HSE06@PBE gives the (11-20) facet of NaYAsBr (space group R3m, no. 160) (12.4 Å thin film) a calculated minimum vertical band gap of 2.375 eV.